With MACE-MPA-0 (machine-learned potential), we obtain for the Ni-Ag-Cu-Pd compound Ni3Ag2Cu3Pd4 (P3m1) a V/N of 14 Å3/atom.